Calculated properties

- a-InGaZnO4 cooled at a rate of 3 × 10¹² K/s, In atom (bonded to 6 O; 3.57 Å from the defect) at interstitial H (charge -1; as H on metal; nearest metals Zn at 1.6 Å, Ga at 2.0 Å, Zn at 2.2 Å, Zn at 2.8 Å and Ga at 2.9 Å): r²SCAN (remark: not checked against measurements; a learned potential made the glass; usually not the lowest form at this charge; without the cell's charged background, about 0.2 eV higher per unit of positive charge; with the core hole its sign may differ) initial-state In 1s core-level shift (CLS) from the mean In binding energy in the defect-free film -0.10 eV, initial-state ΔBE(In 1s) vs. the same atom without the defect 0.19 eV